compound & space group & system & functional & MLFF-predicted migration energy E_m of Cu_i along the easiest route [eV] \\
\hline
Cd₄Ca₁₃O₁₇ & P4/mmm & ion: Cu, by: interstitial, directions: 1 & a learned potential (on structures that it relaxed and DFT didn't) & 3.13 \\
chopinite Mg3(PO4)2 & P21/c & ion: Cu, by: interstitial, directions: 1 & a learned potential (on structures that it relaxed and DFT didn't) & 2.23 \\
Ti₃La₄O₁₂ & P2₁/c & ion: Cu, by: interstitial, directions: 1 & a learned potential (on structures that it relaxed and DFT didn't) & 2.91 \\
Mg₆Ge₉N₁₆ & P1 & ion: Cu, by: interstitial, directions: 1 & a learned potential (on structures that it relaxed and DFT didn't) & 4.71 \\